{"compound": "HfCu2(110)", "space_group": "I4/mmm", "system": "6.9 Å film", "method": "v2-sregTM", "work function Φ [eV]": 4.25}
{"compound": "Sr3Ca2Sb3", "space_group": "P63/mcm", "system": "neutral O interstitial, 32-atom cell", "method": "HSEsol", "average DOS within approximately ±0.4 eV of the Fermi level [states/eV per atom]": 0.184}
{"compound": "Rb4Na2BiAs", "space_group": "C2/m", "method": "PBEsol", "mass density [g cm⁻³]": 3.599, "⟨d_NN⟩ [Å]": 3.385, "unit-cell parameter a [Å]": 24.86, "b [Å]": 5.593, "cell parameter along the c axis [Å]": 9.675, "cell angle beta (conventional cell) [degrees]": 112.9}
{"compound": "TiMnRhGe(110)", "space_group": "F-43m", "system": "8.4 Å film", "method": "HSE06", "remark": "doubtful", "work function Φ [eV]": 4.54}